DFT results

* tBuCOOH adsorbed on amorphous SiO2 with 4.1 Si-CH3 per nm², coverage 0.69 per nm², reacted: C6H13O2 (with CH3 from the surface, on Si): HSE06-D3//r2SCAN+rVV10 (remark: not checked against measurements; one small patch, and a learned potential made the glass; other products may be lower) reactive adsorption energy from the gas (negative if exothermic) -1.06 eV